Simulation summary

rev-vdW-DF2 predicts that a 5-layer stack of MoSe2 in AbA BcB CaC BcB AbA stacking (sites lettered from the bottom, anions in capitals) (remark: not checked against measurements; sensitive to the choice of valence shells) has a distance between neighboring atomic planes at the interface of layers 1 and 2 from the bottom of 3.153 Å, a distance between neighboring atomic planes at the interface of layers 2 and 3 from the bottom of 3.153 Å, a distance between neighboring atomic planes at the interface of layers 3 and 4 from the bottom of 3.153 Å and a distance between neighboring atomic planes at the interface of layers 4 and 5 from the bottom of 3.153 Å.